Formula, Method, Shortest bond from adsorbate Zr to surface Si [Å], Shortest bond from adsorbate Zr to surface Zr [Å], Shortest bond from adsorbate C to surface Si [Å], Longest C-H bond length within the adsorbate [Å], Zr-N bond length within the adsorbate [Å], Longest C-N bond length within the adsorbate [Å]
Zr(CH3NCH2) adsorbed on Si-terminated ZrSi2(021) (axes c < a < b), rev-vdW-DF2, 2.69, 3.07, 1.95, 1.11, 2.06, 1.46